First-principles data

crystal & symmetry & functional & result \\
\hline
MnBeCa$_{2}$O$_{5}$ & Cmc2$_{1}$ & r2SCAN+U & effective density of states for holes at T = 300 K 6.6e+19 cm⁻³; E(VB) − E(VB−1) in the spin channel of the valence-band maximum 0.00 eV; energy separation between the spin-up and spin-down valence-band maxima 0.12 eV \\
FeLa$_{2}$Si & R3m & r2SCAN+rVV10 & electron occupation of the 3p subshell per silicon atom 3.0; normalized first moment of the occupied Si 3p projected density of states about E$_{F}$ -2.62 eV \\
PdCs$_{4}$P$_{2}$S$_{8}$ & P$\bar{1}$ & r2SCAN+rVV10 & electron effective mass along a direction 2° from [10$\bar{1}$] 1.4 m₀; electron effective mass along a direction 20° from [101] 25 m₀ \\
NbPd4In & C2/m & r²SCAN & atomic volume 16.0 Å³/atom \\
ordered Sr$_{0.5}$Ca$_{0.5}$Rh$_{2}$ & F$\bar{4}$3m & r²SCAN & unscreened intraband plasma energy 4.58 eV; energy of the lowest-lying plasmon 9.67 eV; plasmonic figure of merit −ε′/ε″ at 633 nm 0.77; absorptance averaged over the solar spectrum in the opaque limit 31 %; visible light transmittance of a 10 nm film 26 %; avg. Im ε$_{inter}$ for λ from 800 to 2500 nm 52 \\
PdSrLi & P4/nmm & r²SCAN & unscreened intraband plasma energy 3.86 eV; energy of the lowest-lying plasmon 7.07 eV; plasmonic figure of merit −ε′/ε″ at 633 nm 0.29; absorptance averaged over the solar spectrum in the opaque limit 46 %; visible light transmittance of a 10 nm film 40 %; spectral extent of optical hyperbolicity 0.00 eV \\
RhZr$_{6}$S$_{2}$ & Pnnm & r²SCAN & E$_{form}$ -1.04 eV per atom \\
AgNiF4 & Cmmm & r2SCAN+U & ε″ (interband, 3 eV) 1.4; ε″ (interband, 5 eV) 1.3 \\
AgScLa & P4/nmm & r²SCAN & incompressibility 56 GPa \\
Ga$_{3}$Mg$_{6}$La$_{2}$ & P$\bar{6}$2m & r²SCAN & reflectivity for light of wavelength 450 nm 55 %; reflectivity for light of wavelength 550 nm 58 %; reflectivity for light of wavelength 633 nm 60 %; reflectivity for light of wavelength 650 nm 60 % \\
Ni$_{3}$CoCa$_{2}$Ge$_{4}$ & P$\bar{4}$m2 & r²SCAN & mean Bader charge on calcium atoms 1.40 e; mean Bader charge on cobalt atoms -0.15 e; mean Bader charge on nickel atoms -0.46 e; mean Bader charge on germanium atoms -0.32 e \\
Pd$_{2}$La$_{3}$Si$_{3}$ & Cmcm & r²SCAN & avg. Bader vol. (La) 22.7 Å^3; avg. Bader vol. (Pd) 23.3 Å^3; avg. Bader vol. (Si) 24.3 Å^3 \\